Calculated properties

orthorhombic AcAsS (Pnma, orthorhombic)
functional: r2SCAN+rVV10
magnetic moment: 0.00 μ_B/atom

trigonal Sn₂HgCaN₂ (P3̄m1, trigonal)
functional: r2SCAN+rVV10
magnetic moment: 0.00 μ_B/atom

rhombohedral Hf₃CoTe₆ (R3̄, rhombohedral)
functional: r²SCAN
magnetic moment: 0.00 μ_B/atom

tetragonal GaPtNi₂ (I4̄m2, tetragonal)
functional: r²SCAN
remark: the magnetic order is undecided
magnetic moment: 0.25 μ_B/atom

tetragonal Sn₂Bi₂O₇ (P4₁2₁2, tetragonal)
functional: r²SCAN
magnetic moment: 0.00 μ_B/atom

tetragonal Ga₅CoTi (I4/mmm, tetragonal)
functional: r²SCAN
magnetic moment: 0.00 μ_B/atom

rhombohedral Zn₄Be₇Cu (R3m, rhombohedral)
functional: r²SCAN
magnetic moment: 0.00 μ_B/atom

hexagonal Dy₂O₂S (P6₃/mmc, hexagonal)
functional: r²SCAN
remark: 4f moments left out
magnetic moment: 0.00 μ_B/atom

monoclinic Zn₁₇ScLa₁₇GeSi₁₈ (Pm, monoclinic)
functional: r²SCAN
magnetic moment: 0.00 μ_B/atom

Tl2CaO2 (R-3m)
functional: rev-vdW-DF2
magnetic moment: 0.00 μ_B/atom

monoclinic BeAg₂₄Sr₇F₄₈ (Cm, monoclinic)
functional: r²SCAN
magnetic moment: 0.03 μ_B/atom

tetragonal Pt₂Ni₃Te (P4/nmm, tetragonal)
functional: r²SCAN
remark: the magnetic order is undecided
magnetic moment: 0.42 μ_B/atom

cubic MgCa₃O₄ (Pm3̄m, cubic)
functional: r²SCAN
magnetic moment: 0.00 μ_B/atom

NaTa12Nb4W5TeSe (Amm2)
functional: r²SCAN
magnetic moment: 0.00 μ_B/atom

orthorhombic Hf₂Pb₂BaS₇ (Cmc2₁, orthorhombic)
functional: r²SCAN
magnetic moment: 0.00 μ_B/atom

triclinic Pd₂₉NiCs₂S₄ (P1, triclinic)
functional: r²SCAN
remark: the magnetic order is undecided
magnetic moment: 0.19 μ_B/atom